DFT results

Calculations on Mn_4 on fully CH$_{3}$-terminated Si(111) (one CH$_{3}$ on each top Si atom) (most stable configuration found, no reaction with the surface) with r²SCAN+rVV10 (remark: this method missed its lab check; includes a change of depth between the clusters; rests on an intact structure that is metastable against reacting with the surface) yield a fragmentation energy, N → 2 + 2 atoms, both fragments adsorbed of 0.08 eV.